DFT results

CaTi2Ir3 (P4/mmm), neutral Ca vacancy, 54-atom cell; DFT-r2SCAN; mean outward displacement of first-shell atoms from the defect site: -0.056 Å; max. displacement of host atoms: 0.255 Å
rhombohedral Ga6N5P (R3), V_N[0] center (site 3 of 3), 24-atom cell; DFT-r2SCAN; mean outward displacement of first-shell atoms from the defect site: -0.040 Å; max. displacement of host atoms: 0.109 Å
hexagonal Ga3Cu2Ca (P6/mmm), V_Cu[0] center, 36-atom cell; DFT-r2SCAN; mean outward displacement of first-shell atoms from the defect site: -0.060 Å; max. displacement of host atoms: 0.071 Å
Fe2NiGa (P4/mmm), neutral Fe-on-Ga antisite, 32-atom cell; DFT-PBEsol; mean outward displacement of first-shell atoms from the defect site: -0.015 Å; max. displacement of host atoms: 0.020 Å
rhombohedral Mn3Ta2Ge (R-3m), V_Mn[0] center, 24-atom cell; DFT-r2SCAN; mean outward displacement of first-shell atoms from the defect site: -0.078 Å; max. displacement of host atoms: 0.101 Å
hexagonal AlHf4C2Te (P-6m2), Al_Hf[0] center (site 1 of 2), 32-atom cell; DFT-r2SCAN; mean outward displacement of first-shell atoms from the defect site: -0.041 Å; max. displacement of host atoms: 0.041 Å
Zn3S2Te (R3m), neutral Te vacancy, 24-atom cell; DFT-r2SCAN; mean outward displacement of first-shell atoms from the defect site: -0.266 Å; max. displacement of host atoms: 0.600 Å
tetragonal Rh2TiSi (I4/mmm), V_Ti[0] center, 32-atom cell; DFT-r2SCAN; mean outward displacement of first-shell atoms from the defect site: -0.030 Å; max. displacement of host atoms: 0.111 Å
Sc2IrCrO8 (Cmmm), neutral Ir-on-Sc antisite, 24-atom cell; DFT-r2SCAN; mean outward displacement of first-shell atoms from the defect site: -0.097 Å; max. displacement of host atoms: 0.115 Å
trigonal GaRbSbH (P3m1), Ga_Sb[0] center, 36-atom cell; DFT-r2SCAN; mean outward displacement of first-shell atoms from the defect site: -0.101 Å; max. displacement of host atoms: 0.134 Å
orthorhombic AlAg4Au (Cmmm), Au_Al[0] center, 36-atom cell; DFT-r2SCAN; mean outward displacement of first-shell atoms from the defect site: 0.036 Å; max. displacement of host atoms: 0.094 Å
tetragonal Sn3GaCu4Sr2 (P-4m2), Ga_Sn[0] center (4-fold site), 30-atom cell; DFT-r2SCAN; mean outward displacement of first-shell atoms from the defect site: -0.109 Å; max. displacement of host atoms: 0.111 Å
tetragonal TiZrBa2N4 (P4mm), Zr_Ba[0] center (14-fold site), 32-atom cell; DFT-PBEsol; mean outward displacement of first-shell atoms from the defect site: -0.190 Å; max. displacement of host atoms: 0.518 Å
tetragonal Bi5InCa2 (I4/mmm), V_Bi[0] center (next to 8 Bi and 4 Ca), 32-atom cell; DFT-r2SCAN; mean outward displacement of first-shell atoms from the defect site: -0.108 Å; max. displacement of host atoms: 0.185 Å
LiYS2 (I41/amd), neutral Y vacancy, 32-atom cell; DFT-r2SCAN; mean outward displacement of first-shell atoms from the defect site: -0.002 Å; max. displacement of host atoms: 0.286 Å
Ba2CdZnO2S2 (P3m1), neutral S vacancy (next to 3 Zn), 32-atom cell; DFT-HSE06; mean outward displacement of first-shell atoms from the defect site: -0.171 Å; max. displacement of host atoms: 1.172 Å
trigonal AlAg2Y3 (P-3m1), Y_Al[0] center, 36-atom cell; DFT-r2SCAN; mean outward displacement of first-shell atoms from the defect site: 0.011 Å; max. displacement of host atoms: 0.164 Å
rhombohedral Al5Ga2As4Sb3 (R3m), V_Al[0] center (site 4 of 5), 42-atom cell; DFT-r2SCAN; mean outward displacement of first-shell atoms from the defect site: -0.007 Å; max. displacement of host atoms: 0.119 Å
tetragonal Sc2MgCSb (P4/mmm), Mg_Sc[0] center, 30-atom cell; DFT-r2SCAN; mean outward displacement of first-shell atoms from the defect site: -0.021 Å; max. displacement of host atoms: 0.070 Å
tetragonal NbTi (I4/mmm), Ti_Nb[0] center (site 2 of 2), 32-atom cell; DFT-r2SCAN; mean outward displacement of first-shell atoms from the defect site: 0.066 Å; max. displacement of host atoms: 0.137 Å
triclinic Zn2Ca3Sr2 (P-1), Sr_Ca[0] center (3-fold site), 35-atom cell; DFT-r2SCAN; mean outward displacement of first-shell atoms from the defect site: 0.093 Å; max. displacement of host atoms: 0.145 Å
hexagonal LaHBr2 (P63/mmc), V_La[0] center, 32-atom cell; r2SCAN+D3(BJ); mean outward displacement of first-shell atoms from the defect site: -0.700 Å; max. displacement of host atoms: 2.760 Å
orthorhombic Mo2TiWS8 (Imm2), S_Mo[0] center, 24-atom cell; r2SCAN+D3(BJ); mean outward displacement of first-shell atoms from the defect site: 0.046 Å; max. displacement of host atoms: 0.101 Å
tetragonal Cu2Zr2GeSiP2 (P-4m2), P_Cu[0] center (site 2 of 2), 32-atom cell; DFT-r2SCAN; mean outward displacement of first-shell atoms from the defect site: 0.070 Å; max. displacement of host atoms: 0.185 Å
NiTeO2 (P1), neutral Ni vacancy (site 4 of 4), 32-atom cell; DFT-PBEsol; mean outward displacement of first-shell atoms from the defect site: 0.070 Å; max. displacement of host atoms: 0.887 Å
rhombohedral Al3B2As5 (R3m), V_B[0] center (site 2 of 2), 70-atom cell; DFT-r2SCAN (remark: doubtful: the cells may differ in a second way, such as a distortion that only some of them made, so their differences needn't come from the stated change); mean outward displacement of first-shell atoms from the defect site: -0.159 Å; max. displacement of host atoms: 1.363 Å
Y6Ge3Se2Te (C2/m), neutral Ge vacancy (site 1 of 2), 36-atom cell; DFT-r2SCAN; mean outward displacement of first-shell atoms from the defect site: 0.057 Å; max. displacement of host atoms: 0.113 Å
monoclinic PbCaSr2Se4 (P2/m), Ca_Pb[0] center, 32-atom cell; DFT-r2SCAN; mean outward displacement of first-shell atoms from the defect site: -0.067 Å; max. displacement of host atoms: 0.072 Å
tetragonal Fe2Cu2Ba3O5Se2 (I4/mmm), Fe_Cu[0] center, 28-atom cell; DFT-PBEsol (remark: not the ground state); mean outward displacement of first-shell atoms from the defect site: -0.025 Å; max. displacement of host atoms: 0.052 Å
ZrAsS (C2/m), neutral Zr vacancy, 30-atom cell; DFT-r2SCAN; mean outward displacement of first-shell atoms from the defect site: 0.015 Å; max. displacement of host atoms: 0.196 Å
rhombohedral CrTi3N4 (R-3m), Ti_Cr[0] center, 32-atom cell; DFT-PBEsol; mean outward displacement of first-shell atoms from the defect site: 0.028 Å; max. displacement of host atoms: 0.046 Å
hexagonal MoW2TaSe8 (P-6m2), V_Se[0] center (site 1 of 4), 36-atom cell; r2SCAN+rVV10; mean outward displacement of first-shell atoms from the defect site: 0.009 Å; max. displacement of host atoms: 0.099 Å